First-principles data

We ran PBEsol on anti-rutile NTi2 (+0.75% uniaxial strain along [110]) and found that its electronic density of states near the Fermi level (within about 0.2 eV) is 0.485 states/eV per atom, its strain energy is 0.823 meV per atom and its uniaxial stress (tension positive) is 2.877 GPa.
We ran WC on ScIrRh6 (Fm-3m) and found that its electronic density of states near the Fermi level (within about 0.2 eV) is 0.912 states/eV per atom.
We ran r2SCAN+SOC on LaSc3 (#187) and found that its electronic density of states near the Fermi level (within about 0.2 eV) is 1.579 states/eV per atom and its mean Fermi velocity ⟨vF⟩ is 2.167 10⁵ m/s.
When ZrAu (P4/nmm) is calculated with sX-LDA, the electronic density of states near the Fermi level (within about 0.2 eV) is 0.487 states/eV per atom and the mean Fermi velocity ⟨vF⟩ is 5.390 10⁵ m/s.
When TaNb3CN (Imm2) is calculated with r2SCAN, the electronic density of states near the Fermi level (within about 0.2 eV) is 0.743 states/eV per atom, the isotropically averaged Drude plasma energy is 3.445 eV and the (ρλ)_avg over directions is 12.40 10⁻¹⁶ Ω m².
We ran r2SCAN on FPdSe2 (#20) (+3% uniaxial strain along [100], other dimensions held) and found that its electronic density of states near the Fermi level (within about 0.2 eV) is 0.477 states/eV per atom, its strain energy is 3.987 meV per atom and its uniaxial stress (tension positive) is 2.206 GPa.
We ran HSE06 on CNSc4 (#10) and found that its electronic density of states near the Fermi level (within about 0.2 eV) is 0.507 states/eV per atom.
When BBeSi (#216) (on the lattice of BeAlB) is calculated with r2SCAN, the electronic density of states near the Fermi level (within about 0.2 eV) is 0.340 states/eV per atom, the mean Fermi velocity ⟨vF⟩ is 10.33 10⁵ m/s, the isotropically averaged Drude plasma energy is 10.05 eV and the (ρλ)_avg over directions is 5.405 10⁻¹⁶ Ω m².
We ran MS0 on As2SSc3 (#71) (-1% biaxial strain in the (100) plane) (remark: doubtful: the average over energy may be far from the value at the Fermi level itself, and can even change the other way) and found that its electronic density of states near the Fermi level (within about 0.2 eV) is 0.277 states/eV per atom.
We ran r2SCAN+SOC on CoNZn3 (#123) (+2% uniaxial strain along [001]) and found that its electronic density of states near the Fermi level (within about 0.2 eV) is 0.282 states/eV per atom, its largest atomic spin magnetic moment is 0.966 Bohr magnetons and its largest absolute orbital contribution to an atom's magnetic moment is 0.036 Bohr magnetons.
When Bi2LaNi (#129) is calculated with r2SCAN, the electronic density of states near the Fermi level (within about 0.2 eV) is 0.662 states/eV per atom.
We ran r2SCAN on Au3Ba2Ga (#25) and found that its electronic density of states near the Fermi level (within about 0.2 eV) is 0.546 states/eV per atom.
We ran PBEsol+SOC on AlBiLaO6Ru (#146) (at 3 GPa) and found that its electronic density of states near the Fermi level (within about 0.2 eV) is 0.444 states/eV per atom, its largest atomic spin magnetic moment is 0.677 Bohr magnetons and its largest absolute orbital contribution to an atom's magnetic moment is 0.072 Bohr magnetons.
We ran optB86b-vdW on CuTi (#11) (on the lattice of TiPt) and found that its electronic density of states near the Fermi level (within about 0.2 eV) is 1.204 states/eV per atom, its mean Fermi velocity ⟨vF⟩ is 2.596 10⁵ m/s, its spin polarization ratio near the Fermi energy is 5.07 % and its largest atomic spin magnetic moment is 0.211 Bohr magnetons.
We ran HSE06 on MnPt5 (#65) (-2% biaxial strain in the (010) plane) and found that its electronic density of states near the Fermi level (within about 0.2 eV) is 0.446 states/eV per atom, its spin polarization ratio near the Fermi energy is 12.95 %, its largest atomic spin magnetic moment is 4.337 Bohr magnetons, its strain energy is 12.11 meV per atom and its mean in-plane stress (negative in compression) is -6.701 GPa.
We ran rSCAN on Ge2Ti (#139) and found that its electronic density of states near the Fermi level (within about 0.2 eV) is 0.875 states/eV per atom and its mean Fermi velocity ⟨vF⟩ is 4.514 10⁵ m/s.
We ran PBEsol on BaCaN2Sb2 (#115) (remark: doubtful) and found that its electronic density of states near the Fermi level (within about 0.2 eV) is 0.392 states/eV per atom.
When Mg6AuZn (I4/mmm) is calculated with mBEEF, the electronic density of states near the Fermi level (within about 0.2 eV) is 0.360 states/eV per atom.
When Al2CuPt4Zn (#65) is calculated with r2SCAN, the electronic density of states near the Fermi level (within about 0.2 eV) is 0.203 states/eV per atom, the arithmetic mean of the Voigt and Reuss shear moduli is 87.07 GPa, the polycrystalline Young's modulus (Hill) is 229.7 GPa, the Poisson's ratio (Voigt–Reuss–Hill average) is 0.319, the vL (polycrystal) is 4.787 km s⁻¹ and the speed of sound (shear waves, polycrystal) is 2.466 km s⁻¹.
We ran r2SCAN on Ga3AlP2Bi2 (P3m1) and found that its electronic density of states near the Fermi level (within about 0.2 eV) is 0.083 states/eV per atom.
When CaGa2GePd (#107) is calculated with r2SCAN-L, the electronic density of states near the Fermi level (within about 0.2 eV) is 0.305 states/eV per atom.
When MoTa4 (#166) (+2.25% uniaxial strain along [11-20], other dimensions held) is calculated with OFR2, the electronic density of states near the Fermi level (within about 0.2 eV) is 1.093 states/eV per atom, the strain energy is 7.629 meV per atom and the uniaxial stress (tension positive) is 6.539 GPa.
When DyIrSi3 (#107) (+2% uniaxial strain along [100]) is calculated with r2SCAN (remark: doubtful: the cells may be in different spin or electronic states, so their differences needn't come from the stated change), the electronic density of states near the Fermi level (within about 0.2 eV) is 0.687 states/eV per atom, the spin polarization ratio near the Fermi energy is -63.48 %, the largest atomic spin magnetic moment is 4.558 Bohr magnetons, the strain energy is -12.36 meV per atom and the uniaxial stress (tension positive) is 2.936 GPa. As measured, unstrained DyIrSi3 (I4mm) has an ordered moment of 8.7 μB (for Dy, average moment, incommensurate modulated structure, 161Dy Mossbauer).
When OTi (#189) (-2.4% biaxial strain in the (10-10) plane, other dimensions held) is calculated with LDA, the electronic density of states near the Fermi level (within about 0.2 eV) is 0.131 states/eV per atom, the strain energy is 23.42 meV per atom and the mean in-plane stress (negative in compression) is -16.87 GPa.